Computed values

According to HISS, a single F-for-O substitution in an amorphous oxide with cation composition In:Ga:Zn = 4:1:1 (first shell of the O site before the defect is introduced: Zn at 1.96 Å, In at 2.09, 2.14 and 2.20 Å) (remark: a learned potential made the glass; not checked against measurements; one site in one model) has a Fermi level, counted upwards from the conduction band minimum, at which the ion takes two electrons and parts into a neutral O vacancy and a distant ion (charge +1) of 0.68 eV.

At the PW6B95-D3(BJ)//ωB97X-D3(BJ) level, the gas-phase protolysis Sn(CH3O)2(CH3)2 + CH3OH → Sn(CH3O)3(CH3) + CH4 shows a reaction enthalpy at 298 K of -47.4 kJ/mol.

At the HSE06 level, interstitial H near the interface of amorphous Al2O3 on amorphous Si3N4 (1.1 Å into the amorphous Si3N4 from interface 2, bonded to 1 O at charge +1, bonded to 1 Al + 1 Si at charge -1) (remark: one site in one model; a metastable level; its depth differs with its charge; this method missed its lab check) shows a transition level above valence band of amorphous Si3N4 (+1/0) of 2.43 eV, a transition level below conduction band of amorphous Si3N4 (+1/0) of 2.01 eV, a transition level above valence band of amorphous Al2O3 (+1/0) of 4.57 eV and a transition level below conduction band of amorphous Al2O3 (+1/0) of 0.87 eV.

According to r²SCAN, an extra Sr atom in hydrogenated amorphous silicon carbide (SiC:H) with 42% H (averaged over the lowest-energy site in each cell) (remark: not checked against measurements; the glass is a bond-switching model; a charge between them is left out, as it didn't stay on the guest) has a transition level above valence band (+2/0) of 0.95 eV.

At the harmonic transition-state theory on r2SCAN+rVV10//rev-vdW-DF2 level, the reaction H2* → 2 H* on Si-terminated tetragonal WSi2(112) precovered with 12.1 O per nm² (1.24 nm² cell) (remark: the same calculation in rev-vdW-DF2 missed its lab check on clean surfaces' barriers; the surface itself rearranges; the layer rearranges into a higher form than its reference, and a lower one may exist; the barrier may be too high, as the path starts above the reactants' lowest state; may include a further rebuilding of the surface; the products may have a lower form, or attract) shows a log10 of the backward rate constant in s⁻¹ (300 °C, per site at unit coverages) of 1.5.

At the ωB97M-V/SMD//B3LYP-D4 level, HF- and H3O⁺-induced rupture of the Si-O linkage in the Si(CH2OH)(OH)2-OSiH3 cluster (a model of a low-k film or a silane monolayer) in aqueous solution (associative route in 1 M pre-associated etchant with 3 extra explicit solvent waters) (remark: this method missed its lab check) shows a gas-phase electronic part of the Gibbs energy barrier at 25 °C of -43.1 kJ/mol, a continuum solvation part of the Gibbs energy barrier at 25 °C of 17.0 kJ/mol, a zero-point part of the Gibbs energy barrier at 25 °C of 15.0 kJ/mol, a thermal enthalpy part of the Gibbs energy barrier at 25 °C of -3.9 kJ/mol and an entropic (-TΔS) part of the Gibbs energy barrier at 25 °C of 62.4 kJ/mol.

According to r²SCAN, antipolar orthorhombic (Pbca) HfO2 with Se on 3.12% of the anion sites (stress-free, Hf32O62Se2 cell) (remark: not checked against measurements) has an energy relative to the polar Pca21 phase of -20.8 meV per formula unit.

At the binary-encounter-Bethe (BEB) theory on G0W0 levels//ωB97X-D3(BJ) level, gaseous In(NH3) (name: ammineindium) (remark: this method missed its lab check) shows a peak total electron-impact ionization cross section of 9.47 Å².

According to r²SCAN, an O vacancy near the SiO2/Al0.25Ga0.75N interface, polar faces of Al0.25Ga0.75N (N-face (000-1) Al0.25Ga0.75N/a-SiO2 interface 2, site 4.7 Å into the SiO2, bonded to 2 Si) (remark: one site in one model; its rebonding leaves an atom further out short of a bond; the same calculation in HSE06 missed its lab check) has an effective correlation energy U (charge +1) of -1.42 eV.

At the RPBE//r2SCAN+rVV10 level, the etch step (*NH)SiF2(CH3) + HCl(g) → *NH2 + SiClF2(CH3)(g) (HCl breaking the last Si-N back bond) on single-silanol-terminated (101) surface of α-cristobalite SiO2 with a hydroxyl density of 4.9 nm⁻² (supercell cross-section 1.63 nm²) (remark: r2SCAN+rVV10 missed its lab check on barriers; a higher saddle may lie on the way; the saddle covers only a later part of the step; the saddle covers only part of the step) shows a reverse barrier (from the adsorbed products) of 0.84 eV.

At the r2SCAN+rVV10 on rescaled rev-vdW-DF2 geometries level, near-surface diffusion of atomic O into the W(110) slab (10.5 O/nm² adlayer (6/cell), weakest-bound atom, subsurface ≤ 2.15 Å deep → 2.15–4.3 Å deep, most stable site of each range, rest on the surface) (remark: not checked against measurements; not the effective barrier, as the route passes a lower minimum that would trap the atom) shows an energy of the saddle point relative to the starting site (without zero-point energy) of 1.63 eV.

At the HSE06 level, the zinc-zinc pair (Zn_Ga–Zn_Ga) in wurtzite gallium mononitride (P63mc) (charge -1, spin 1/2, about Cs symmetry, nucleus: N with 3 Ga at 1.92 to 1.93 Å and 1 Zn at 2.02 Å, 3.21 Å from the atom with the most spin, mean of 2 alike) shows a principal ¹⁴N hyperfine value (smallest in size) of 3.72 MHz, a principal ¹⁴N hyperfine value (middle in size) of 3.74 MHz, a principal ¹⁴N hyperfine value (largest in size) of 19.5 MHz and a core-polarization part of the isotropic ¹⁴N hyperfine coupling of -5.29 MHz.

At the HISS level, Cl on O's site in amorphous InGaZnO4 (cooled at 270 K/ps) (at an O site originally bonded to Ga at 1.87 Å, Zn at 2.03 Å, Zn at 2.05 Å, In at 2.26 Å) (remark: a learned potential made the glass; not checked against measurements; one site in one model; includes a lasting rearrangement of the glass) shows a Fermi level, counted upwards from the conduction band minimum, at which the ion takes two electrons and parts into a neutral O vacancy and a distant ion (charge +1) of 0.30 eV.

At the r2SCAN molecular dynamics level, one impact of a neutral 75 eV Ar atom on Si(100)-(2×1), with one F on each dimer atom (incident along the normal, on a line that passes 1.31 Å from Si 2.5 Å below the top and 0.63 Å from Si 3.9 Å below the top, slab at 0 K, at the moment of the greatest force on the projectile) (remark: one trajectory, not a mean) shows a force on the projectile of 95.6 eV/Å, a distance from the projectile to the nearest Si atom of 1.30 Å and a kinetic energy of the projectile of 21.07 eV.

At the r²SCAN level, Sb on Ti's site in TiAl3 (I4/mmm) (rich limits set by the pure elements or spontaneous vacancies, ignoring other compounds) (remark: not checked against measurements) shows a solution energy (Ti-rich, Sb from bulk Sb) of 3.86 eV and a solution energy (Al-rich, Sb from bulk Sb) of 2.12 eV.

At the r2SCAN+rVV10 level, the band of the C-H stretch of CH bonded to two C and Ru (the higher in wavenumber of 2 such; 6 modes per cell) at the reacting site after the step Ru(EtCp)2 → C14H17Ru* + H* (Ru(EtCp)2 dissociates at a C-H bond of an ethyl's CH3) on uncovered (111) face of iridium (supercell cross-section 1.0 nm²) (remark: such values missed their lab check in r2SCAN+rVV10; the product may have lower forms) shows a harmonic wavenumber (intensity-weighted mean) of 3224 cm-1, an anharmonic wavenumber (Morse estimate) of 3098 cm-1 and a harmonic wavenumber with D in place of H of 2395 cm-1.

At the PBEsol on HSE06 geometries level, the nitrogen-yttrium pair (N_O–Y_Hf) in monoclinic hafnium(IV) oxide (charge -1, spin 1/2, on the O site with 4 Hf at a mean 2.20 Å, about C1 symmetry, nucleus: O with 4 Hf at 2.12 to 2.30 Å, 2.6 Å from the atom with the most spin) (remark: this charge is never the stable one) shows an isotropic ¹⁷O hyperfine coupling a of -11.8 MHz, an axial ¹⁷O hyperfine coupling b (A∥ = a + 2b) of -7.02 MHz, a quadrupole coupling eQVzz/h of ¹⁷O of -0.77 MHz and a net spin on the atom (in its Voronoi cell) of 0.043 electrons.

At the BEEF-vdW on rev-vdW-DF2 geometries level, an ordered monolayer of the carboxylic acid C13H23F3O2 (R-COOH → RCOO* + ½ H2, R = 12,12,12-trifluorododecyl) on bare Au(111) (3.43 molecules per nm², 1 per cell) (remark: this kind of calculation missed its lab check; such changes were mostly too negative; without the herringbone reconstruction) shows a change in work function on coating of 0.26 eV.

At the HSE06 ΔSCF level, an O atom (bonded to 1 Al at 1.76 Å and 2 Zn at 1.91 to 1.95 Å; bonded to the added Al; 5.5 Å into the amorphous InGaZnO4 from the other interface) at Al on Ga's site with added H (charge +1; 6.3 Å into the amorphous InGaZnO4 from the interface) in a stack of model 2 of an amorphous SiO2 film on amorphous InGaZnO4 (remark: atoms' shifts narrowly missed their lab check; one small model of the interface; includes a wider rearrangement of the stack) shows a core-level O 1s binding-energy shift (relative to the same atom without the defect) of 0.04 eV.

According to B3LYP-D4/C-PCM, the first transition state in the aqueous cleavage of the Si-Ge bond of SiH2(GeH3)-GeH3 (a cluster model of SiGe) by OH⁻ (no further explicit waters, etchant at 1 mol/L, associative path; at this point: Si-O forms) has a Si-Ge distance (bond to the leaving group) of 2.380 Å, a magnitude of the imaginary frequency of 84 cm-1, a Si-O distance (forming bond) of 2.865 Å and an angle between the forming bond and the bond to the leaving group of 75 degrees.

At the rev-vdW-DF2 level, the N2H4* → 2 NH2* step on Mo(110) bearing an adlayer of 2.9 (CH3)3CN/nm² (cell cross-section 1.75 nm^2) (remark: this method missed its lab check on clean surfaces' barriers; any barrier to entering the layer is left out) shows an energy of the transition state relative to the gas-phase reactant of -0.81 eV.

At the rev-vdW-DF2 level, CHCHCCHCHCHCCO/Rh(100) shows a net Bader charge on the adsorbate of -0.85 e, a work function change on adsorption (one adsorbate per 1.16 nm²) of -0.41 eV and a highest harmonic wavenumber of the adsorbate of 3040 cm-1.

According to r2SCAN+rVV10, a Wulff-shaped particle of θ (C2/m) Al2O3 (with water at a chemical potential of -1.5 eV from a free molecule's energy at 0 K, from bulk and surface energies alone) (remark: this method missed its lab check) has an equivalent sphere diameter below which it is more stable than the α (corundum, R-3c) phase (at that phase's density) of 3.5 nm.

At the r²SCAN level, AlAs (F-43m) (in biaxial tension in (100), equal strains in the plane, free along its normal) shows a strain energy (at 24% biaxial strain) of 610.3 meV/atom.